When dissociative electron attachment to gas-phase YBr2 yielding YBr⁻ + Br is calculated with CCSD(T)//ωB97X-D3(BJ) (remark: not checked against measurements), the thermochemical threshold at 0 K is 3.51 eV.